Compound & Symmetry & Case & Method & Remark & Result \\
\hline
Na$_2$KBN$_2$ & I4/mmm & - & PBEsol & - & formation energy from the elements -0.54 eV atom⁻¹ \\
V$_2$Mg$_2$O$_7$ & C2/m & -1.5% biaxial strain parallel to (100) & PBEsol & without LO-TO splitting & highest optical phonon frequency at Γ 925 1/cm \\